DFT results

formula; case; theory; remark; electron affinity [eV]
thallium iodide (TlI); freestanding sheet, both in-plane lattice constants changed by +6%; LDA; -; 3.09
Bi5SbSeTe8; freestanding sheet, both in-plane lattice constants changed by +2%; PBE; -; 4.82
HfSnMoS6; freestanding sheet; PBEsol; -; 5.52
lead selenide (PbSe); freestanding sheet, both in-plane lattice constants changed by +2.4%; PBE; -; 3.26
GeBiSbS4; sheet; PBE; -; 4.90
ScBCO; freestanding sheet; r2SCAN; doubtful; 3.96
antimony selenide (Sb2Se3); freestanding sheet; LDA; -; 4.55
ordered In0.5Ga0.5Te; freestanding sheet; PBE+D3(BJ); doubtful; 3.89
boron antimonide (BSb); freestanding sheet; r2SCAN+D3(BJ); -; 4.21
GaS; sheet; PBEsol; -; 3.84
ordered SnS0.5Se0.5; freestanding sheet; PBEsol; -; 3.35
ZnH2O2; sheet; PBE; -; 1.65